Computed values

| crystal | symmetry | case | functional | ΔE_f [eV atom⁻¹] |
|---|---|---|---|---|
| V5C2 | C2/c | - | r2SCAN | -0.45 |
| Ir3Pu2Ge | R-3m | - | r2SCAN | -0.77 |
| InZnGeAs3 | I-42d | spin-restricted | r2SCAN | -0.26 |
| Fe4Cu3LaO12 | Im-3 | - | r2SCAN | -1.58 |
| GaCuSr2 | R3m | - | optB86b-vdW | -0.26 |
| V3Ta | Fm-3m | - | PBEsol | 0.05 |
| SnFe5 | P-3m1 | - | r²SCAN+rVV10 | 0.03 |
| TcCr2S4 | C2/m | - | r2SCAN | -0.86 |